Calculated properties

When a neutral strontium monovacancy in SrCa3Zn2 (space group P4mm) (24-atom cell, from the pure elements) is calculated with rev-vdW-DF2 (remark: doubtful: it includes the strain energy of another functional's geometry), the ΔEf is 1.55 eV.
When NaCuF3 (space group Pnma) is calculated with HSE, the calculated energy band gap is 4.16 eV.
We ran HISS on the (010) Ge5S2SeTe2 surface (space group Cm) (5.9 Å film) and found that its E_vac − E_CBM is 4.52 eV.
When a cobalt dopant on an aluminum site (6-fold site) in Nb6Al7 (space group R-3m) (1 in 28) is calculated with BEEF-vdW, the density of electronic states g(E) within roughly 0.4 eV on either side of the Fermi level is 0.587 states/eV per atom.
When Na2GaF5 (space group C2/m) is calculated with N12-SX, the calculated energy band gap is 7.89 eV.
We ran r2SCAN+SOC on a germanium dopant on a silicon site (site 6 of 8) in Mo2Co2Ni3Si8 (space group R3m) (1 in 24) and found that its density of electronic states g(E) within roughly 0.4 eV on either side of the Fermi level is 0.432 states/eV per atom.
When a bismuth dopant on a silicon site in Mn3Si (space group Fm-3m) (25% Bi) is calculated with v2-sregTM (remark: doubtful: the cells may be in different spin or electronic states, so their differences needn't come from the stated change), the density of electronic states g(E) within roughly 0.4 eV on either side of the Fermi level is 1.015 states/eV per atom, the spin polarisation of the electronic states near the Fermi level is 5.91 %, the net μ_spin per cell is 26.79 μ_B and the maximum local spin moment is 2.786 μ_B.
We ran AM05 on the (100) HgZn2SSe2 surface (space group I-4m2) (8.0 Å film) and found that its E_vac − E_CBM is 3.96 eV.
We ran SOGGA on a silver dopant on a zinc site in Sc4Co3Zn (space group P4/mmm) (1 in 4) and found that its density of electronic states g(E) within roughly 0.4 eV on either side of the Fermi level is 0.624 states/eV per atom, its spin polarisation of the electronic states near the Fermi level is 4.96 % and its maximum local spin moment is 0.536 μ_B.
When TaVMo2S6Se2 (space group Pm) is calculated with SOGGA11, the density of electronic states g(E) within roughly 0.4 eV on either side of the Fermi level is 0.393 states/eV per atom, the spin polarisation of the electronic states near the Fermi level is -3.96 % and the maximum local spin moment is 0.481 μ_B.
We ran optPBE-vdW on a chlorine dopant on a selenium site (4-fold site) in CaY2Se4 (space group Imma) (1 in 32) (remark: doubtful: it includes the strain energy of another functional's geometry) and found that its substitution energy E_sub is -0.68 eV.
We ran optB88-vdW on Sc3AuIn2 (space group P4/mmm) and found that its density of electronic states g(E) within roughly 0.4 eV on either side of the Fermi level is 0.908 states/eV per atom.